Calculated properties

Crystal, Case, Theory, F-Si-H bond angle [deg]
gaseous SiHFBr2, name: dibromofluorosilane, ωB97X-D3(BJ), 109